Computed values

With PET-MAD-S 1.6 (machine-learned potential), we obtain for the (11-20) surface plane of PbSiGe₂ (space group R3m) (4.2 Å thick layer) a surface formation energy of 0.69 J/m^2.
With r2SCAN+D3(BJ), we obtain for the (11-20) surface plane of Hg₅Se₂Te₃ (space group R3m) (6.9 Å thick layer) (remark: doubtful: it includes the strain energy of another functional's geometry) a surface formation energy of 0.27 J/m^2.
Calculations on the (001) surface plane of AuNiSn (space group I4/mmm) (6.3 Å thick layer) with DFT-LDA (remark: doubtful: it includes the strain energy of another functional's geometry) yield a surface formation energy of 0.97 J/m^2.
With GGA-PBE, we obtain for the (010) surface plane of ZrTiSi₂ (space group Pmc2₁) (10.4 Å thick layer) a surface formation energy of 2.27 J/m^2.
With PET-OMat-S (machine-learned potential), we obtain for the (100) surface of ZrTiN (space group Pmn21) (6.4 Å film) a surface formation energy of 2.07 J/m^2.
Calculations on the (110) surface plane of zinc-blende InSb (space group F-43m) (4.7 Å thick layer) with GGA-PBEsol (remark: doubtful: it includes the strain energy of another functional's geometry) yield a surface formation energy of 0.41 J/m^2.
With PET-OMat-S (machine-learned potential), we obtain for the (10-10) surface of Mo2N (space group P63/mmc) (9.9 Å film) a surface formation energy of 2.43 J/m^2.
With PW91, we obtain for the (11-20) surface plane of BiPd (space group P6₃/mmc) (10.7 Å thick layer) (remark: doubtful: it includes the strain energy of another functional's geometry) a surface formation energy of 0.68 J/m^2.
Calculations on the (0001) surface plane of Pd₃Zn (space group P6₃/mmc) (9.0 Å thick layer) with PW91 (remark: doubtful: it includes the strain energy of another functional's geometry) yield a surface formation energy of 1.20 J/m^2.
With MACE-MPA-0 (machine-learned potential), we obtain for the (0001) surface plane of alpha-Ti (7.0 Å thick layer) a surface formation energy of 1.82 J/m^2. As measured, Ti (P63/mmc) has a mean surface energy of 1.7 J/m².
Calculations on the (100) surface of HfTiSi2 (space group Pmn21) (7.4 Å film) with GGA-PBE (remark: doubtful: it includes the strain energy of another functional's geometry) yield a surface formation energy of 1.87 J/m^2.
Calculations on the (110) surface plane of NaLiSe (space group F-43m) (13.8 Å thick layer) with SCAN (remark: doubtful: it includes the strain energy of another functional's geometry) yield a surface formation energy of 0.38 J/m^2.
With GGA-PBEsol, we obtain for the (010) surface plane of BaAg₂TiSe₄ (space group I222) (3.7 Å thick layer) a surface formation energy of 0.26 J/m^2.
Calculations on the (110) surface plane of rock-salt ScS (5.5 Å thick layer) with DFT-LDA (remark: doubtful: it includes the strain energy of another functional's geometry) yield a surface formation energy of 1.29 J/m^2.
Calculations on the (11-20) surface of HfTaO4 (space group R-3m) (7.1 Å film) with SevenNet-l3i5 (machine-learned potential) yield a surface formation energy of 1.04 J/m^2.
Calculations on the (110) surface plane of β-MoNi₄ (12.2 Å thick layer) with vdW-DF2 yield a surface formation energy of 2.08 J/m^2.
With GGA-PBE, we obtain for the (001) surface plane of TiSe (space group Pnma) (6.3 Å thick layer) a surface formation energy of 0.77 J/m^2.
Calculations on the (010) surface of SnGeS2 (space group Cm) (7.9 Å film) with vdW-DF2 (remark: doubtful: it includes the strain energy of another functional's geometry) yield a surface formation energy of 0.17 J/m^2.
Calculations on the (11-20) surface plane of MgZn₄Te₅ (space group R3m) (6.6 Å thick layer) with PET-OMAD-S (machine-learned potential) yield a surface formation energy of 0.33 J/m^2.
With DFT-LDA, we obtain for the (100) surface of BaAgNiP2 (space group I-4m2) (8.2 Å film) (remark: doubtful: it includes the strain energy of another functional's geometry) a surface formation energy of 0.77 J/m^2.
With PET-OMat-S (machine-learned potential), we obtain for the (100) surface plane of Ga₅NP₃As (space group Imm2) (3.8 Å thick layer) a surface formation energy of 0.49 J/m^2.
Calculations on the (110) surface plane of Nb₂Cr₂CN (space group P4mm) (4.3 Å thick layer) with DFT-LDA (remark: doubtful) yield a surface formation energy of 2.42 J/m^2.
With r²SCAN, we obtain for the (0001) surface plane of C40 MoSi₂ (4.4 Å thick layer) (remark: doubtful: it includes the strain energy of another functional's geometry) a surface formation energy of 2.15 J/m^2.
Calculations on the (100) surface of Hg2MgSeTe2 (space group I-4m2) (6.9 Å film) with rSCAN (remark: doubtful: it includes the strain energy of another functional's geometry) yield a surface formation energy of 0.24 J/m^2.